DFT results

PdCrO4 (space group Cmcm, orthorhombic) / r2SCAN+rVV10 / ΔH_f: -1.28 eV per atom
HoNiSb (space group F-43m, cubic) / GGA-PBE / ΔH_f: -0.91 eV per atom
Cs5FeO4 (space group I-4, tetragonal) / GGA-PBE / ΔH_f: -1.20 eV per atom
Sr2GaMoO6 (space group R-3, rhombohedral) / r²SCAN / ΔH_f: -2.64 eV per atom
K4WZnP4 (space group I222, orthorhombic) / GGA-PBE / ΔH_f: -0.43 eV per atom
SrPd2Ge2 (space group I4/mmm) / r²SCAN / ΔH_f: -0.73 eV per atom
CsMnN2 (space group Fd-3m, cubic) / r2SCAN+rVV10 / ΔH_f: -0.41 eV per atom
TlRa2SbO6 (space group Fm-3m) / r²SCAN / ΔH_f: -2.04 eV per atom
BaSF (space group Cmce, orthorhombic) / r²SCAN / ΔH_f: -2.92 eV per atom
Zr3Co (space group Cmcm, orthorhombic) / LDA / ΔH_f: -0.25 eV per atom
RbK2PdF5 (space group P4/mbm) / r²SCAN / ΔH_f: -2.50 eV per atom
MnPtZn2 (space group Fm-3m) / GGA-PBE / ΔH_f: -0.29 eV per atom
BPO4 (space group Cc, monoclinic) / r²SCAN / ΔH_f: -2.47 eV per atom
Cd2ZrSnO6 (space group R3) / r²SCAN / ΔH_f: -2.17 eV per atom
BaYCuS3 (space group Cmcm, orthorhombic) / HSE / ΔH_f: -1.94 eV per atom
Zr6Ti7B16 (space group Immm, orthorhombic) / r²SCAN / ΔH_f: -0.88 eV per atom